Task: estimate the a learned potential, on a structure that the potential relaxed and DFT didn't result for HInLa4 [#65].
Answer: volume after relaxation with a machine-learning interatomic potential instead of DFT 27.68 Å³/atom, MLFF formation energy E_form of the MLFF-optimised structure without DFT re-optimisation -0.344 eV per atom and energy relative to competing phases from a machine-learning potential, on a geometry optimized with the potential but not with DFT 56 meV atom⁻¹